First-principles data

DFT (r2SCAN) gives orthorhombic ordered Ba0.5Sr0.5Zn2 (space group Immm) a density of states N(E) averaged over approximately E_F ± 0.2 eV of 0.722 states/eV per atom.

GAM gives trigonal ordered GaAs0.5Sb0.5 (space group P3m1) (at 8 GPa) a cell volume per atom of 24.7 Å3/atom.

DFT-PBEsol gives MgCd4Se5 (space group R3m) (+2.4% biaxial strain in the (0001) plane, other dimensions held) an energy difference ΔE with respect to the unstrained lattice of 11.12 meV/atom and a mean in-plane normal stress in the tension-positive convention of 2.549 GPa.

DFT (r2SCAN) predicts that tetragonal InGa2P2As (space group I-4m2) has a lowest zone-center optical phonon frequency (negative if imaginary) of 72.56 cm-1, an average lattice thermal conductivity at room temperature of 35.85 W m⁻¹ K⁻¹, a κ_lat ⊥ c at room temperature of 39.28 W m⁻¹ K⁻¹ and an average lattice thermal conductivity of the isotopically pure crystal at room temperature of 36.62 W m⁻¹ K⁻¹.